Task: estimate the DFT-PBEsol result for AgCu5 (P4/mmm) (-0.75% uniaxial strain along [110]).
Answer: electronic DOS in a window of about ±0.2 eV centered on the Fermi energy 0.297 states/eV per atom